First-principles data

Formula  System  Theory  Remark  Result
an O vacancy near the interface of amorphous SiO2 on amorphous InGaZnO4  2.2 Å into the amorphous InGaZnO4 from interface 1, total charge 0, reaction: the O vacancy + H2 → 2 H on its cations  r²SCAN  one path at one site in one model; may include a change elsewhere in the stack; not checked against measurements  forward reaction barrier 0.67 eV; reverse reaction barrier 0.72 eV; reaction energy -0.06 eV
threefold-coordinated Si with back bonds to one Ge, one O and one Si near the interface of HfO₂/SiO₂ on Si-strained Si₀.₅Ge₀.₅(001)  0.4 Å into the Si0.5Ge0.5 from interface 4, the lower (001) face of Si0.5Ge0.5 against SiO2, total charge 0, reaction: Si-H → bare Si + H in a nearby bond  HISS  one path at one site in one model; the bonds that change differ from those named; the same calculation in HSE06 missed its lab check  forward reaction barrier 3.12 eV; reverse reaction barrier 1.10 eV; reaction energy 2.02 eV
Si dangling bond (two Si and one O back bonds) near the interface of HfO₂ on Si(001) with a SiO₂ interlayer  0.5 Å into the Si from interface 4, the lower (001) face of Si against SiO2, total charge 0, reaction: Si-H + NH3 → Si-NH2 + H2  HISS  one path at one site in one model; the molecule starts bonded to another atom; not checked against measurements  forward reaction barrier 2.88 eV
a Si dangling bond (backed by two Si and one O) near the interface of SiO2 on Si(001)  1.2 Å into the Si from interface 1, total charge 0, reaction: Si-H + H2O → Si-OH + H2  HSE  one path at one site in one model; not checked against measurements  forward reaction barrier 1.38 eV
O vacancy close to the interface of a HfO₂/SiO₂ gate stack on Si₀.₇₅Ge₀.₂₅(001) biaxially strained to match Si  2.6 Å into the amorphous SiO2 from interface 1, the upper (001) face of Si0.75Ge0.25 against SiO2, total charge 0, reaction: among the atoms of Si-Si + H2, a step that breaks H-H and forms Hf-O, Si-H and Si-H  HISS  one path at one site in one model; a more direct path may be much lower; the reactants have a lower arrangement; not checked against measurements  forward reaction barrier 1.61 eV
a Si dangling bond (backed by three N) near the interface of Si3N4 on the polar faces of Al0.25Ga0.75N  5.1 Å into the amorphous Si3N4 from interface 2, the N face, (000-1), of Al0.25Ga0.75N against Si3N4, total charge 0, reaction: Si• + H2 → Si-H + H  HISS  one path at one site in one model; not checked against measurements  forward reaction barrier 0.44 eV; reverse reaction barrier 0.20 eV; reaction energy 0.24 eV
regular Ga-O bond near the a-Al₂O₃/a-InGa₃Zn₂O₈ interface  0.9 Å into the amorphous InGa3Zn2O8 from interface 2, total charge 0, reaction: Ga-O + H2O → Ga-OH + H-O  r²SCAN  one path at one site in one model; the reactants have a lower arrangement; not checked against measurements  forward reaction barrier 0.18 eV; reaction energy -0.64 eV
a Si dangling bond (backed by three N) near the interface of Si3N4 on the polar faces of GaN  1.0 Å into the amorphous Si3N4 from interface 2, the N face, (000-1), of GaN against Si3N4, total charge 0, reaction: Si-H + NH3 → Si-NH2 + H2  HISS  one path at one site in one model; not checked against measurements  forward reaction barrier 2.29 eV; reverse reaction barrier 1.32 eV; reaction energy 0.97 eV
regular N atom near the interface of nitrided SiO2 on the polar faces of 4H-SiC  1.1 Å into the amorphous SiO2 from interface 1, the Si face, (0001), of 4H-SiC against nitrided SiO2, total charge +1, reaction: H in a bond of the channel → H on the interface's N  HISS  one path at one site in one model; not checked against measurements  forward reaction barrier 0.57 eV
O vacancy near the SiO₂/strained-Si₀.₇₅Ge₀.₂₅(001) interface, strain set by Si  0.9 Å into the Si0.75Ge0.25 from interface 1, total charge 0, reaction: Si-Si + H2O → Si-OH + H-Si  r²SCAN+rVV10  one path at one site in one model; not checked against measurements  forward reaction barrier 0.96 eV; reverse reaction barrier 1.61 eV; reaction energy -0.64 eV
regular Al-O bond near the a-HfO₂/a-Al₂O₃ interface  0.3 Å into the amorphous Al2O3 from interface 2, total charge 0, reaction: Al-O + H2O → Al-OH + H-O  r²SCAN  one path at one site in one model; not checked against measurements  forward reaction barrier 0.88 eV; reverse reaction barrier 0.07 eV; reaction energy 0.81 eV
dangling bond on a Ga atom back-bonded to two As and one O, near the interface between Al₂O₃ and GaAs(001) terminated by Ga  0.8 Å into the GaAs from interface 1, the upper cation-terminated (001) face of GaAs against Al2O3, total charge 0, reaction: Ga-H + HF → Ga-F + H2  HISS  one path at one site in one model; the start was held apart, and is no minimum; a doubtful saddle; no saddle lies above both ends; not checked against measurements  forward reaction barrier 0.00 eV